An aluminum-for-gallium substitution next to a boron-for-gallium substitution in GaN (gallium nitride) (charge +1, Cs symmetry) was studied in HSE06 at r2SCAN's lattice (remark: further local modes may be missing), where its mean distance from B to 3 N neighbours (for the defect's B) equals 1.530 Å and its mean distance from Al to 4 N neighbours (for the defect's Al) equals 1.884 Å.